DFT results

Within r2SCAN meta-GGA, an O vacancy near the interface of amorphous SiO2 on β-Ga2O3(-201) (2.9 Å into the β-Ga2O3 from interface 1, total charge 0, reaction: the O vacancy + H2 → 2 H on its cations) (remark: one path at one site in one model; not checked against measurements) is found to have an energy of the reaction-path starting point relative to the neutral site and H2 at infinite separation of 0.39 eV, a transition-state energy relative to the isolated neutral site and gas-phase H2 of 0.77 eV and a formation energy of the final state from the neutral site and gas-phase H2 of -0.64 eV.
Within HISS, a regular Hf-O bond near the interface of the (100) face of orthorhombic HfO2 on amorphous SiO2 (0.6 Å into the orthorhombic HfO2 from interface 1, total charge 0, reaction: Hf-O + H2 → Hf-H + H-O) (remark: one path at one site in one model; not checked against measurements) is found to have an energy of the reaction-path starting point relative to the neutral site and H2 at infinite separation of 0.15 eV, a transition-state energy relative to the isolated neutral site and gas-phase H2 of 1.78 eV and a formation energy of the final state from the neutral site and gas-phase H2 of 0.83 eV.